{"formula": "CdKGeAs₂", "sg": "P1̄, no. 2", "xc": "r²SCAN+rVV10", "bulk modulus B0 [GPa]": 29}
{"formula": "HgZnSe2", "sg": "R3m", "xc": "r²SCAN+rVV10", "net spin moment [μB per atom]": 0.0}
{"formula": "Li₂SiS₃", "sg": "Cmc2₁, no. 36", "xc": "r²SCAN", "rigidity modulus [GPa]": 19, "Young's modulus [GPa]": 49}
{"formula": "RhMgGe₂", "sg": "Cmcm, no. 63", "xc": "r²SCAN", "D_calc [g/cm³]": 6.84, "energy relative to the most stable decomposition products [meV atom⁻¹]": 43, "crystal binding energy relative to isolated atoms [eV/atom]": 4.14, "Fermi-level density of states [per eV per atom]": 0.33}
{"formula": "zinc-blende cuprous chloride", "sg": "F4̄3m, no. 216", "xc": "HSE06", "calculated minimum vertical gap between the valence and conduction bands [eV]": 2.44, "lab value": "band gap = 3.39 eV (γ)"}
{"formula": "NdPt2In7", "sg": "I4/mmm", "xc": "r²SCAN+rVV10", "E_f [eV/atom]": -0.6}
{"formula": "Sc₃AsTe₃", "sg": "P2₁/m, no. 11", "xc": "r²SCAN+rVV10", "volume [Å3/atom]": 27}
{"formula": "Al2SbAs", "sg": "I-42d", "xc": "vdW-DF-cx", "volume [Å3/atom]": 26}